Calculated properties

| Compound | Symmetry | Case | Theory | Remark | Result |
|---|---|---|---|---|---|
| 3C-SiC | F-43m | Au on C's site, charge +3 | DFT (PBEsol) | from a small supercell, whose images affect the defect strongly | Au self-force constant (same in all directions) 16.0 eV/Å² |
| MgO | Fm$\bar{3}$m, #225 | gold substituting for magnesium (Au$_{Mg}$), q = +1, 2 unpaired spins | DFT (PBEsol) | - | Au self-force constant (same in all directions) 20.7 eV/Å² |
| alpha-Al$_2$O$_3$ | - | gold substituting for aluminum (Au$_{Al}$), defect charge -2, Au relaxes away from the ideal site | hybrid DFT (HSE06) | - | on-site IFC of Au (softest axis) 6.4 eV/Å²; on-site force constant of Au along the intermediate principal axis 17.6 eV/Å²; maximum principal value of the onsite force-constant tensor Φ$_{ii}$ of the gold atom 17.6 eV/Å² |
| cubic diamond (C) | - | substitutional gold (Au$_{C}$), q = -1, 2 unpaired spins | DFT (PBEsol) | rough, as its spin state depends on the k-points | on-site IFC of Au (softest axis) 36.8 eV/Å²; on-site force constant of Au along the intermediate principal axis 36.8 eV/Å²; maximum principal value of the onsite force-constant tensor Φ$_{ii}$ of the gold atom 47.1 eV/Å² |
| cubic GaAs | - | gold substituting for gallium (Au$_{Ga}$), net charge -2 e | hybrid DFT (HSE06) | from a small supercell, whose images affect the defect strongly | Au self-force constant (same in all directions) 6.3 eV/Å² |
| ZnInGaO$_4$ | R3m, #160 | gold substituting for indium (Au$_{In}$), ordered structure, +2 charge state | DFT (PBEsol) | its small supercell probably lowers the symmetry | on-site IFC of Au (softest axis) 34.9 eV/Å²; on-site force constant of Au along the intermediate principal axis 44.6 eV/Å²; maximum principal value of the onsite force-constant tensor Φ$_{ii}$ of the gold atom 44.7 eV/Å² |